Computed values

Calculations on the Sn–F complex (Sn_In–F_i) in bixbyite In2O3 (net charge 0, on the indium lattice site with 6 In–O bonds of 2.18 Å) with r2SCAN (remark: such values missed their lab check) yield a ΔEB(O 1s) w.r.t. perfect bulk (initial-state approx., 1 atom, 3.4 Å from defect center) of 0.33 eV, a ΔEB(O 1s) w.r.t. perfect bulk (initial-state approx., 1 atom, 3.7 Å from defect center) of -0.49 eV, a ΔEB(O 1s) w.r.t. perfect bulk (initial-state approx., 1 atom, 4.0 Å from defect center) of -0.53 eV and a ΔEB(O 1s) w.r.t. perfect bulk (initial-state approx., 1 atom, 4.1 Å from defect center) of 0.46 eV. Calculations on an O atom (bonded to 1 In, 1 Ga and 2 Zn at 1.93 to 2.19 Å) in amorphous In-Ga-Zn oxide (In:Ga:Zn = 1:1:2) (defect-free, quenched sample 3) with LAK on r²SCAN geometries (remark: such values missed their lab check; a learned potential made the glass) yield a nuclear quadrupole coupling constant C_Q of ¹⁷O of 2.33 MHz. With HSE06 ΔSCF on r²SCAN+rVV10 geometries, we obtain for a surface Al atom (bonded to 5 O, and to O of the adsorbate; 2.0 Å below the adsorbate-free surface's top heavy atom) beside intact adsorbed HCHO on amorphous Al2O3 with 7.2 OH per nm² (coverage 0.90 per nm²) (remark: one small patch, and a learned potential made the glass; the surface is metastable, as it has a lower form; at best metastable, as a reacted form is lower) an Al 2p3/2 chemical shift referenced to the substrate's own Al 2p3/2 line of 0.75 eV. Calculations on a pair of neutral Ag and W atoms in vacuum (lowest-energy spin-unrestricted solution found) with scalar-relativistic r²SCAN yield a ⟨S^2⟩ at 0.9 Å separation of 3.78, a ⟨S^2⟩ at 1 Å separation of 3.78, a ⟨S^2⟩ at 1.1 Å separation of 3.77, a ⟨S^2⟩ at 1.2 Å separation of 3.76, a ⟨S^2⟩ at 1.3 Å separation of 3.76 and a ⟨S^2⟩ at 1.4 Å separation of 8.77. With transition-state theory on r²SCAN+rVV10, we obtain for the reaction CH3S* + H2 → MeSH + H* at a full inhibitor layer of methanethiol (bound by MeSH → CH3S* + ½ H2; 6.1 per nm²) on bare Cu(111) (1.48 nm² cell, gas at 10 Pa) (remark: this method missed its lab check on layers' densities and losses; a higher saddle may lie on the way) an activation energy for reaction out of the adsorbed state from the Arrhenius equation at 250 °C of 0.90 eV, a log10 of the prefactor of the reaction from the adsorbed state in s⁻¹ at 250 °C of 10.4, a log10 of the forward rate constant from the adsorbed state (s⁻¹) at 250 °C of 1.8, a log10 of the back-reaction rate constant in s⁻¹ at 250 °C of 9.5 and a decadic logarithm of the reaction probability per incident molecule at 250 °C of -11.3. With PBE0-D3(BJ)//ωB97X-D3(BJ), we obtain for the gas-phase reaction SiCl3(CH2CH2CH3) + B(OH)(OSiH3)2 → SiCl2(CH2CH2CH3)(OB(OSiH3)2) + HCl (second reactant: a molecular model of boron's hydroxyl; surface modeled: silica) (remark: not checked against measurements; part of the path wasn't followed, so the barrier may be higher) an activation enthalpy at 298 K relative to the separated reactants on the singlet surface of 89.1 kJ mol⁻¹. Calculations on the reaction PF3* → PF2* + F* on Ni-terminated δ-Ni2Si(100) (axes b < a < c) with r²SCAN+rVV10//rev-vdW-DF2 (remark: not checked against measurements) yield a reaction energy at infinite separation of the adsorbed species of -0.04 eV. Calculations on an O atom (neighbours Ga at 1.87 Å (which has 4 O), In at 2.17 Å (5 O), In at 2.20 Å (5 O), Zn at 2.36 Å (4 O)) in InGaZnO4 quenched into the amorphous state at 3 K ps⁻¹ (defect-free, melt-quenched sample 3) with LAK ΔSCF on r²SCAN geometries (remark: not checked against measurements; a learned potential made the glass) yield a core-electron binding energy shift ΔCEBE of O 1s from the O mean in the defect-free film of -0.15 eV. Calculations on Ruddlesden-Popper-type Sr3Ti2O7 with calcium substituting for 1 of the strontium atoms in 2 formula units (stress-free, space group P1, the ideal Ruddlesden-Popper cell's axes a ≤ b) with LDA (remark: not checked against measurements; the cell is polar, so this may be a frozen ferroelectric's response; includes local shifts around the defects) yield an ionic polarization calculated from formal charges of 4.8 μC/cm². With ωB97M-V//ωB97X-D3(BJ), we obtain for the gas-phase dissociation CClBrI2⁺ (rearranged) → CBrI2 + Cl⁺ (remark: not checked against measurements) a 0 K dissociation energy of 6.68 eV. With HSE06 on r²SCAN+rVV10 geometries, we obtain for O-deficient, Al-doped monoclinic HfO2 (P21/c), 6.25% of cation sites holding Al and 1.56% of O sites empty for charge neutrality (epitaxial constraint: polar phase (001), biaxial strain -1%, orientation of lowest energy for this phase, 1 SQS, Hf30Al2O63) (remark: not checked against measurements) a highest occupied level relative to that of the polar Pca2_1 film, aligned at the anions of -0.07 eV and a conduction-band offset relative to the polar Pca21 film (anion-aligned) of 0.20 eV. With LAK on r²SCAN geometries, we obtain for a metal with a share of the trapped electrons at an O vacancy holding one H (charge -1; with two electrons trapped on metals) in amorphous In-Ga-Zn oxide (In:Ga:Zn = 4:1:1) (remark: such values missed their lab check; a learned potential made the glass; some sites may ionize in a larger cell; some sites aren't minima in HSE06; some sites include a lasting rearrangement of the glass; most sites are probably less stable than at charge +1) an average absolute value of e²qQ/h (C_Q) for ⁷¹Ga at 4 such sites occupied by gallium of 17.1 MHz, a min abs(C_Q) of ⁷¹Ga for 4 sites with Ga as that atom of 9.7 MHz, a largest magnitude of the ⁷¹Ga quadrupole coupling constant C_Q over 4 sites where the metal is Ga of 27.0 MHz and a 1σ scatter in the magnitude of C_Q(⁷¹Ga) over 4 sites occupied by Ga of 8.6 MHz. Calculations on gaseous CFCl2 (name: dichlorofluoromethyl radical) with ωB97X-D3(BJ) yield an ω_harm (mode 1 of 6, numbered by increasing wavenumber) of 288 cm-1, an ω_harm (mode 2 of 6, numbered by increasing wavenumber) of 388 cm-1, an ω_harm (mode 3 of 6, numbered by increasing wavenumber) of 458 cm-1, an ω_harm (mode 4 of 6, numbered by increasing wavenumber) of 620 cm-1, an ω_harm (mode 5 of 6, numbered by increasing wavenumber) of 963 cm-1 and an ω_harm (mode 6 of 6, numbered by increasing wavenumber) of 1198 cm-1. With LAK on r²SCAN geometries, we obtain for an O atom (bonded to 3 Ga at 1.87 to 1.97 Å) in amorphous In-Ga oxide (In:Ga = 1:5) (defect-free, quenched sample 1) (remark: such values missed their lab check; a learned potential made the glass) a nuclear quadrupole coupling constant C_Q of ¹⁷O of 5.38 MHz. With scalar-relativistic ωB97M-V, we obtain for a pair of neutral Al and W atoms in vacuum (collision treated classically, repulsive wall only, lowest state found, as a function of relative translational energy) (remark: not checked against measurements) a momentum transfer cross-section σmt at a collision energy of 100 eV of 3.89 Å², a momentum transfer cross-section σmt at a collision energy of 300 eV of 2.36 Å², a momentum transfer cross-section σmt at a collision energy of 1000 eV of 1.20 Å² and a momentum transfer cross-section σmt at a collision energy of 3000 eV of 0.609 Å². Calculations on the reaction [C8H19O3P]* + Mo(CO)6 → [C8H19O3P]Mo(CO)5* + CO at a full inhibitor layer of octylphosphonic acid (bound by OctPO3H2 → PC8H18O3* + ½ H2; 5.4 per nm²) on bare W(110) (1.48 nm² cell, gas at 10 Pa) with transition-state theory on optB88-vdW//r²SCAN+rVV10 (remark: not checked against measurements; from a constrained structure, not a true saddle; with estimated vibrations) yield an activation energy for reaction out of the adsorbed state from the Arrhenius equation at 250 °C of 6.96 eV, a log10 of the forward rate constant from the adsorbed state (s⁻¹) at 250 °C of -57.1 and a decadic logarithm of the reaction probability per incident molecule at 250 °C of -67.7. Calculations on Ta at the Σ7 [0001] symmetric tilt grain boundary with (21-30) boundary plane in hcp Ru (areal solute density 1.64 atoms/nm²) with PBEsol (remark: the same calculation in r2SCAN missed its lab check) yield a min. E_seg, E(most stable segregation site) − E(most stable site in bulk Ru) of -1.14 eV. With HSE06 on r²SCAN geometries, we obtain for slip by 1/2[1-10] on the (111) plane in InAs (space group F-43m, cubic) (shuffle-set slip, 2×10²⁰ conduction electrons per cubic centimeter) (remark: not checked against measurements; the cell has little or no gap) an unstable stacking energy, atoms relaxed laterally as well as along the fault normal of 792 mJ/m². Calculations on a free-standing (100) slab of tetragonal (P42/nmc) HfO2 with 8 cation layers (H2O adsorbed on both surfaces at 2 per 37 Å² each, indexed to lattice parameters 3.6, 3.6 and 5.2 Å) with PBEsol on r²SCAN+rVV10 geometries (remark: not checked against measurements) yield a relative energy ΔE taking the bulk m-phase (P21/c) and isolated H2O at 0 K as zero of 158.5 meV per cation and a bulk energy difference ΔE, parent phase minus monoclinic (P21/c) phase of 134.8 meV per cation. Calculations on the ligand transfer O* + Hhfac → O-H* + hfac*, which hands hfac to a top Si atom (originally bonded to 4 O) on amorphous SiO2 with 1.4 free OH per nm² (1.45 nm² cell) with RPBE//r²SCAN+rVV10 (remark: not checked against measurements; a higher saddle may lie on the way; one patch of a glass that a learned potential made; the barrier may be largely the molecule's release from another site; the site is in a strained three-membered ring; the surface is metastable, as it has a lower form) yield an intrinsic barrier from the adsorbed state of 1.01 eV, a transition-state energy relative to the separated reactants of 1.12 eV and an effective activation energy Ea,eff (largest uphill climb from any state to a later one) of 1.12 eV. With transition-state theory on r²SCAN+rVV10, we obtain for the reaction HfCl4 → HfCl4* (between the inhibitors) at a full inhibitor layer of trimethoxy(propyl)silane (bound by Si(nPr)(OMe)3 → SiC5H13O2* + CH2O* + ½ H2; 2.0 per nm²), less one molecule per cell, on bare Mo(110) surface (A = 1.54 nm², P = 10 Pa) (remark: not checked against measurements; from a constrained structure, not a true saddle; the top may be a constrained point on the way into the layer; with estimated vibrations) a lg(r_net / s⁻¹) per site, competing pathways excluded, T = 150 °C of -9.7, a lg(r_net / s⁻¹) per site, competing pathways excluded, T = 250 °C of -5.3 and a lg(r_net / s⁻¹) per site, competing pathways excluded, T = 350 °C of -2.3. With DLPNO-CCSD(T)/CBS//B3LYP-D4 plus ωB97M-V/SMD solvation, we obtain for Si–O bond breaking mediated by two HF in the SiO2 model compound SiF3-OSiH3 in water (3 more waters included explicitly, 1 mol dm⁻³ etchant with its components already associated, proceeds associatively, not by the lowest path found) (remark: this method missed its lab check) an activation free energy at 25 °C (largest rise from the reactants or any earlier minimum) of 52.4 kJ mol⁻¹. With ωB97M-V/SMD//B3LYP-D4, we obtain for the aqueous cleavage of the Si-O bond of SiF2-O in the ring SiF2O(SiH2O)3 (a cluster model of SiO2) by HF with H3O⁺ (3 extra explicit H2O, [preassociated etchant] = 1 M, associative mechanism) (remark: this method missed its lab check; in ωB97M-V/SMD it lies below a neighboring minimum, so is no barrier from that side) a ΔG(separated reactants → TS2) at 25 °C (H transfer) of 45.7 kJ mol⁻¹ and a G(TS3, Si-O breaking) − ΣG(isolated reactants) at 25 °C of 41.4 kJ mol⁻¹. With CCSD(T)//ωB97X-D3(BJ), we obtain for the gas-phase dissociative ionization e⁻ + SbH2(SiMe3) → SbH(SiMe3) + H⁺ + 2 e⁻ (remark: not checked against measurements) a thermochemical threshold at 0 K of 16.37 eV.